First-principles data

* PbB2O3F2 in P31m: r2SCAN+rVV10 theoretical bandgap 5.93 eV